First-principles data

r2SCAN+rVV10 predicts that hexagonal Ta$_{5}$N$_{6}$(0001)/tetragonal MoSi$_{2}$(110) has an interface separation energy of 2.63 J m⁻², a minimum atom–atom distance between film and substrate of 2.59 Å and a work function of the film minus that of the substrate of -0.21 eV.